Simulation summary

DFT-r2SCAN run on InGaZnO4 (amorphous, low density, 4.75 g/cm³), O atom (neighbours Zn at 1.92 Å (which has 4 O), In at 2.04 Å (4 O), In at 2.11 Å (5 O); 3.0 Å from the defect) at an O vacancy (charge 0; the missing O was bonded to 2 In and 1 Ga; nearest metals Ga at 1.6 Å, In at 1.8 Å, In at 2.4 Å, Ga at 3.4 Å and In at 3.6 Å) (remark: such values missed their lab check; a learned potential made the glass) finished: ¹⁷O C_Q = 4.99 MHz, EFG asymmetry parameter η = 0.53